{"formula": "cubic CoSbSe", "sg": "P213, No. 198", "xc": "DFT-r2SCAN", "ε_elec from r2SCAN": 22.40}